DFT results

## an adlayer of acac on Ir(100), 1.86 nm² cell, acac: acetylacetonate
rev-vdW-DF2 results
Φ(θ = 4.3 nm⁻²): 3.96 eV
mean Bader charge per adsorbate at 4.3 per nm²: -0.58 e

## Na2Si2O5 (amorphous), reaction Na-O + H2 → Na-H + H-O of one molecule with one Na-O bond, single typical site, bond length 2.24 Å, first shell of target Na: 5 O, of leaving O: 1 Si and 3 Na, angles to the bond at O: 86°, 116°, 120°
rev-vdW-DF2 on r²SCAN+rVV10 geometries results
remark: barely checked against measurements; a learned potential made the glass; other bonds change too; probably about 0.2 eV too low, to judge by coupled cluster on molecules; the search is unsure in glasses with a metal; the attacked bond doesn't fully break; includes a lasting rearrangement of the glass
ETS (vs. free gas + empty glass): 1.77 eV

## the reaction AlI3* → AlI2* + I* on Al-terminated θ-CuAl2(001) precovered with 3.8 (Cp) per nm², 1.83 nm² cell
harmonic transition-state theory on optB88-vdW//rev-vdW-DF2 results
remark: the same calculation in rev-vdW-DF2 missed its lab check on clean surfaces' barriers; the surface itself rearranges; the search may have missed a lower arrangement of the layer; no saddle, and the path may rise further; may be too fast, as any rise to the separated fragments isn't counted
lg(k_fwd/s⁻¹) at 200 °C: -6.5
lg(k_fwd/s⁻¹) at 300 °C: -3.3
lg(k_fwd/s⁻¹) at 400 °C: -1.0

## the gas-phase protolysis Hf(N(CH3)2)3Cp + HCOOH → Hf(N(CH3)2)3(HCOO) + CpH
ωB97M-V//ωB97X-D3(BJ) results
remark: this method missed its lab check on transition metals' reaction enthalpies
enthalpy change of the reaction at 298 K: -26.5 kJ/mol
Gibbs free energy change for the reaction at 100 °C and 1 bar: -29.1 kJ/mol
Gibbs free energy change for the reaction at 200 °C and 1 bar: -29.8 kJ/mol
Gibbs free energy change for the reaction at 300 °C and 1 bar: -30.5 kJ/mol
Gibbs free energy change for the reaction at 400 °C and 1 bar: -31.3 kJ/mol

## the reaction AlCl3* → AlCl2* + Cl* on Ni(111)
optB88-vdW//rev-vdW-DF2 results
remark: the same calculation in rev-vdW-DF2 missed its lab check; it probably has a faster way to split; DFT didn't follow the whole path
forward activation barrier from the adsorbed reactant: 0.03 eV
saddle-point energy with respect to the gaseous reactant: -1.82 eV

## Ni-doped Σ13 (31-40)[0001] symmetric tilt grain boundary in hcp Ru, solute concentration at the boundary of 1 atom/0.83 nm²
r²SCAN results
remark: not checked against measurements; the host has moments that may be an artifact
solute segregation energy at the as-cleaved fracture surface, no redistribution to more stable sites, relative to a substitutional site in bulk Ru (negative means attraction to the surface): -0.70 eV

## luzonite AlGa3As4 (space group #215), Sn_As center, atomically ordered alloy
DD-RSH-CAM results
remark: this method missed its lab check
(+/0) CTL above the VBM: 0.16 eV
(+/0) CTL below the CBM: 1.73 eV
(0/−) CTL above the VBM: 0.47 eV
(0/−) CTL below the CBM: 1.42 eV

## H_i in a-In-W-O (In:W = 5:1), sample mean
DD-PBE0 + transition-state theory with r²SCAN prefactors results
remark: a learned potential made the glass; the activation energy is too high, to judge by measurements on In-Ga-Zn oxides
log D (base 10, D in cm²/s) for the +1 charge state at 100 °C: -19.0
log D (base 10, D in cm²/s) for the +1 charge state at 200 °C: -15.2
log D (base 10, D in cm²/s) for the +1 charge state at 300 °C: -12.8
log D (base 10, D in cm²/s) for the +1 charge state at 400 °C: -11.1

## wurtzite GaN (space group P63mc), Al on Ga's site next to Mn on Ga's site, charge +1, spin 3/2, about C1 symmetry, nucleus: Mn with 4 N at 1.87 to 1.93 Å, part of the defect and with the most spin
r²SCAN on HSE06 geometries results
net spin within the atom's Voronoi cell: 2.905 electrons

## a-InGaZnO (In:Ga:Zn = 2:3:1), O atom (bonded to 2 In and 1 Ga; 2.71 Å from the defect) at an O vacancy holding two H (charge 0; as two H on metals; the missing O was bonded to 1 In and 2 Ga; nearest metals In at 1.9 Å, Ga at 2.0 Å, Ga at 2.5 Å, Ga at 3.2 Å and Ga at 3.6 Å)
r²SCAN results
remark: such values missed their lab check; a learned potential made the glass; includes a lasting rearrangement of the glass
NQCC C_Q for ¹⁷O: 4.35 MHz
quadrupolar asymmetry parameter ηQ: 0.17

## a-InGaZnO (In:Ga:Zn = 2:1:1), O atom (bonded to 2 In, 1 Ga and 1 Zn; 3.35 Å from the defect) at an O vacancy holding two H (charge 0; as two H on metals; the missing O was bonded to 3 In; nearest metals In at 1.9 Å, In at 2.1 Å, In at 2.3 Å, In at 3.1 Å and Ga at 3.4 Å)
LAK on r²SCAN geometries results
remark: such values missed their lab check; a learned potential made the glass
NQCC C_Q for ¹⁷O: -2.47 MHz

## WOCl4(g) + HN(CH3)2(g) → WO(N(CH3)2)Cl3(g) + HCl(g)
PBE0-D3(BJ)//ωB97X-D3(BJ) results
remark: the same calculation in ωB97M-V missed its lab check on activation energies
activation enthalpy at 298 K relative to the separated reactants on the singlet surface: 19.7 kJ/mol